Computed values

Compound, Symmetry, Functional, Result
K14TlY10Sc5S30, C2, "Meep, on r2SCAN with the gap of HSE06", wire-grid polarizer extinction ratio at 193 nm 48.2 dB
Mg8TiSn7N16 (magnesium titanium tin nitride), R-3m, "Meep, on r2SCAN with the gap of HSE06", wire-grid polarizer extinction ratio at 193 nm 37.8 dB; wire-grid transmission for the passed polarisation at 193 nm 13 %